Simulation summary

HSE06 run on Sn3Ge3SeS3Te2 (Cm) (remark: doubtful: it includes the strain energy of another functional's geometry) finished: ΔH_mix relative to Sn3Ge3Se4Te2 (Cm) and Sn3Ge3S4Te2 (Cm) = 7.255 meV per atom